Calculated properties

Ruddlesden-Popper-type Sr5Hf4O13, strain-fixed, single-domain Cmc2_1 at 0 K, stress-free, a ≤ b in the ideal Ruddlesden-Popper setting by DFT-PBEsol (remark: not checked against measurements) => static dielectric tensor component εaa 28.9, εb(0) 28.9, static dielectric constant along c 21.9